First-principles data

CoYK<sub>2</sub>O<sub>4</sub> (Pm); HSE06 hybrid DFT; avg. NN distance at the Y site (4 neighbors) 2.228 Å